ordered SnTe$_{0.5}$Se$_{0.5}$ in P4/mmm, tetragonal | r2SCAN meta-GGA | bulk modulus B: 49 GPa
rock-salt NbC in Fm-3m | PET-OMat-S (machine-learned potential) | bulk modulus B: 284 GPa; vs lab value: bulk modulus 320 GPa (298 K, isothermal)
MgCd2ZnTeSe3 in P1 | MACE-MPA-0 (machine-learned potential) | bulk modulus B: 42 GPa
Ba1 O6 Sn1 Sr1 Ti1 in Pmmm, orthorhombic | MACE-MPA-0 (machine-learned potential) | bulk modulus B: 149 GPa